Simulation summary

crystal	method	remark	standard deviation over samples of Ea for defect diffusion, charge state +2, T from 100 to 400 °C [eV]
O-site vacancy in 1:3 In:Zn amorphous oxide (cation atomic ratio)	HSE06 (relaxed in HSE06) + transition-state theory with r2SCAN prefactors	a learned potential made the glass; not checked against measurements	0.20